Calculated properties

cubic Cd$_{12}$Mg$_{3}$BaTe$_{16}$ (I$\bar{4}$3m) | HSEsol | theoretical E$_{gap}$ 1.83 eV
chalcopyrite LiInSe2 (I-42d), (110) surface | DFT (r2SCAN) (remark: on (110), nearest to In and Se) | dissociative chemisorption energy of CH$_{4}$ with fragments on neighbouring sites at the r²SCAN level 0.48 eV
tetragonal In$_{2}$Ni$_{9}$Gd (P4/mbm) | DFT (r2SCAN) | E$_{f}$ -0.21 eV/atom
tetragonal Ag$_{3}$Mg$_{2}$ (I4/mmm), (110) face | RPBE (remark: on (110), next to Ag and Mg) | DFT-RPBE H$_{2}$ dissociation barrier starting from the gas-phase molecule 1.02 eV | E$_{TS}$ for H$_{2}$ dissociation in RPBE 1.02 eV
α-hexacelsian (Al$_{2}$BaSi$_{2}$O$_{8}$) | r²SCAN+rVV10 | bulk elastic modulus 93 GPa
A15 Zr3Sn (Pm-3n), (111) surface | DFT (r2SCAN) | surface energy γ 1.60 J/m2
cubic Ba$_{4}$As$_{3}$ (I$\bar{4}$3d) | DFT (r2SCAN) (remark: with most of the surface rearranged) | degree of elongation of the equilibrium particle shape 1 | equilibrium morphology flatness 1 | fraction of the Wulff shape covered by the predominant {hkl} family 100 % | weighted surface energy γ̄ (Wulff shape) 0.33 J/m2 | energy of formation for a particle 5 nanometres in size -1.197 eV/atom | sphericity Ψ of the equilibrium particle shape 0.81
hexagonal InY$_{2}$N (P6$_{3}$/mmc) | DFT (r2SCAN) | density 6.00 g cm⁻³ | ΔE vs. competing phases 100 meV/atom | cohesive energy 5.06 eV/atom | electronic DOS g(E$_{F}$) 0.53 per eV per atom